formula; functional; remark; result; measured
F-43m GaAs(100) deposited on I-42d CdSnP2(100), fit 3; r2SCAN+rVV10; not checked against measurements; "valence offset (film less substrate) 0.25 eV; conduction offset (film less substrate) 0.34 eV"; -
F-43m ZnTe(110) deposited on P-4m2 AlInAs2(112) [zincblende (110)], fit 2; r2SCAN+rVV10; not checked against measurements; "valence offset (film less substrate) 0.11 eV; conduction offset (film less substrate) 0.56 eV"; -
P41212 TeO2(101) on I-42d CuBS2(103); r2SCAN+rVV10 with HSE06 band edges; -; "valence offset (film less substrate) -1.71 eV; conduction offset (film less substrate) -0.32 eV"; -
Fd-3m Ge(100) deposited on Fd-3m Si(100), fit 2; r2SCAN+rVV10; -; valence offset (film less substrate) 0.66 eV; the interface of Si with Ge: valence band offset = 0.4 eV (in size, (111) face, Si deposited on cleaved Ge(111), photoemission)
Pnma SnSe(100) deposited on I4/mcm TlInTe2(100); r2SCAN+rVV10 with HSE06 band edges; -; "valence offset (film less substrate) 0.65 eV; conduction offset (film less substrate) 0.72 eV"; -
Pmc21 AlInN2(100) [wurtzite (11-20)] deposited on I4mm BaSrTi2O6(110) [perovskite (100)]; r2SCAN+rVV10 with HSE06 band edges; -; "valence offset (film less substrate) 0.89 eV; conduction offset (film less substrate) 0.10 eV"; -
Pmc21 ScAlN2(100) [wurtzite (11-20)] deposited on P-3m1 CaMg2Bi2(10-11); r2SCAN+rVV10 with HSE06 band edges; -; "valence offset (film less substrate) -1.60 eV; conduction offset (film less substrate) 2.04 eV"; -
C2/m BaBiO3(111) deposited on F-43m SiC(110); r2SCAN+rVV10 with HSE06 band edges; -; "valence offset (film less substrate) 0.58 eV; conduction offset (film less substrate) -1.05 eV"; -
F-43m GaP(110) deposited on Cmcm TlI(001); r2SCAN+rVV10 with HSE06 band edges; -; valence offset (film less substrate) 0.69 eV; -
Fdd2 TiP2S6(100) deposited on Pnma CaSnO3(010); r2SCAN+rVV10 with HSE06 band edges; -; "valence offset (film less substrate) 0.31 eV; conduction offset (film less substrate) -1.57 eV"; -
F-43m InSb(110) deposited on P-4m2 InGaSb2(100) [zincblende (110)], fit 3; HSE06 hybrid DFT; this method missed its lab check; "valence offset (film less substrate) -0.05 eV; conduction offset (film less substrate) -0.08 eV"; -
I-42d ZnSnP2(110) deposited on F-43m InP(110); r2SCAN+rVV10; not checked against measurements; "valence offset (film less substrate) 0.09 eV; conduction offset (film less substrate) 0.33 eV"; -
P-3m1 TiS2(0001) deposited on Fm-3m Na2Te(111); r2SCAN+rVV10 with HSE06 band edges; -; "valence offset (film less substrate) -0.09 eV; conduction offset (film less substrate) -2.19 eV"; -
F-43m AlP(110) on P-4m2 Si3Ge(112) [diamond structure (110)]; r2SCAN+rVV10 with dielectric-dependent hybrid r2SCAN band edges; not checked against measurements; "valence offset (film less substrate) -1.54 eV; conduction offset (film less substrate) 0.21 eV"; -
I41/amd ZrSiO4(110) deposited on R-3m CsICl2(10-11); r2SCAN+rVV10 with HSE06 band edges; -; "valence offset (film less substrate) -2.14 eV; conduction offset (film less substrate) 1.14 eV"; -
R-3m CdCl2(0001) deposited on Cm B4C(010); r2SCAN+rVV10 with HSE06 band edges; -; "valence offset (film less substrate) -2.76 eV; conduction offset (film less substrate) -1.68 eV"; -
F-43m ScNiSb(110) deposited on Fm-3m BaSe(100); r2SCAN+rVV10 with HSE06 band edges; -; "valence offset (film less substrate) 2.60 eV; conduction offset (film less substrate) 0.30 eV"; -
P-1 Mg2V2O7(01-1) deposited on P63/mmc TlInS2(0001); r2SCAN+rVV10 with HSE06 band edges; -; "valence offset (film less substrate) -3.76 eV; conduction offset (film less substrate) -0.32 eV"; -
P63mc ZnO(10-10) deposited on 6H SiC(0001)B; r2SCAN+rVV10 with HSE06 band edges; -; "valence offset (film less substrate) -2.17 eV; conduction offset (film less substrate) -2.57 eV"; -
I-42d CuAlTe2(110) deposited on F-43m InAs(110); HSE06 hybrid DFT; -; valence offset (film less substrate) 0.06 eV; -
Pm-3m CsPbF3(110) on P63mc CdS(11-20); r2SCAN+rVV10 with HSE06 band edges; -; valence offset (film less substrate) 0.31 eV; -
P42/mnm SnO2(101) on Pnma TlAgTe(101); r2SCAN+rVV10 with HSE06 band edges; -; "valence offset (film less substrate) -2.85 eV; conduction offset (film less substrate) -0.88 eV"; -
Pn-3m Ag2O(110) deposited on F-43m GaAs(110); r2SCAN+rVV10 with HSE06 band edges; -; "valence offset (film less substrate) -0.80 eV; conduction offset (film less substrate) -1.07 eV"; -
P63/mmc WSe2(0001) deposited on P-3m1 CaMg2Sb2(10-11); r2SCAN+rVV10 with HSE06 band edges; -; "valence offset (film less substrate) -1.15 eV; conduction offset (film less substrate) -0.91 eV"; -